First-principles data

clean Cu(111), ordered monolayer of the phosphonic acid C10H6F17O3P (R-PO(OH)2 → RPO3* + H2, R = 1H,1H,2H,2H-perfluorodecyl), 3.04 molecules per nm², 1 per cell by rev-vdW-DF2 -> number of gauche bonds in the tails 0 per cell, mean number of bonds to the surface 4 per molecule, mean bond length from the molecule's O to the surface's Cu 2.04 Å